rhombohedral InGaSe$_2$Te (R3m, No. 160); r2SCAN+D3(BJ) (remark: doubtful); density of states within about 0.2 eV of the Fermi level 0.187 states/eV per atom
rhombohedral TaTiC$_2$ (R$\bar{3}$m, No. 166); LAK; density of states within about 0.2 eV of the Fermi level 0.283 states/eV per atom; mean Fermi velocity 7.225 10⁵ m/s